Computed values

With GGA-PBEsol, we obtain for Al2CS in P3m1, trigonal (-1.6% equibiaxial strain in (11-20)) (remark: doubtful: the k-points may have missed a band edge, or a crossing of bands) an average electron effective mass of 0.36 m0.
Calculations on ordered Hf0.5Ti0.5S2 in P-3m1, trigonal (-1.2% uniaxial strain parallel to [0001]) with PBE+D3(BJ) yield an energy relative to the unstrained structure of 0.623 meV/atom and a tension-positive uniaxial stress of -0.646 GPa.
With GFN1-xTB (tight binding), we obtain for NbWS2Se2 in P3m1, trigonal (+2% equibiaxial strain in (0001)) an electronic DOS in a window of about ±0.2 eV centered on the Fermi energy of 0.802 states/eV per atom, an energy relative to the unstrained structure of 7.477 meV/atom and a ⟨σ_∥⟩ (tension positive) of 3.157 GPa.
With PBE+U+D3(BJ), we obtain for AgAu3O2 in R-3m an average electron effective mass of 0.86 m0.